DFT results

Calculations on P at the Σ3 (111)[1-10] symmetric tilt grain boundary in bcc W (substituting for W 2.0 Å from the boundary plane, one solute atom per 0.70 nm²) with r2SCAN meta-GGA (remark: this method missed its lab check) yield a segregation energy relative to a substitutional site in bulk W (negative = favorable segregation) of -1.27 eV.